Simulation summary

At the the study of adsorption in HSE06 (starting from r2SCAN's structures) level, the (10-1) Nb2S3 surface (space group #11) shows an adsorption energy of H by HSE06 of 0.58 eV.

At the the study of adsorption in HSE06 (starting from r2SCAN's structures) level, the (101) alpha-pentatantalum trisilicide surface (space group #140) shows an adsorption energy of H by HSE06 of -1.173 eV.

At the the study of adsorption in HSE06 (starting from r2SCAN's structures) level, the (001) Nb5In2 surface (space group #139) shows an adsorption energy of H by HSE06 of -0.79 eV, an adsorption energy of N by HSE06 of -2.42 eV and an adsorption energy of H less that of N by HSE06 of 1.63 eV.

At the the study of adsorption in HSE06 (starting from r2SCAN's structures) level, the (100) CaNi4B4 surface (space group #86) shows an adsorption energy of H by HSE06 of -0.56 eV.

At the the study of adsorption in HSE06 (starting from r2SCAN+rVV10's structures) level, the (221) Cu2HgSnSe3S surface (space group #8) (slab: large) (remark: on one of two sides that nearly tie) shows an adsorption energy of H by HSE06 of -0.19 eV.

According to the study of adsorption in HSE06 (starting from r2SCAN's structures), the (31-2) Ti3Nb2C4 surface (space group #12) has an adsorption energy of H by HSE06 of -1.00 eV, an adsorption energy of Cl by HSE06 of -2.27 eV and an adsorption energy of H less that of Cl by HSE06 of 1.27 eV.

According to the study of adsorption in HSE06 (starting from r2SCAN's structures), the (0001) Zr5Sn3S surface (space group #193) has an adsorption energy of H by HSE06 of -0.92 eV.

According to the study of adsorption in HSE06 (starting from r2SCAN's structures), the (0001) Mg3Nb6O11 surface (space group #164) has an adsorption energy of H by HSE06 of -0.84 eV.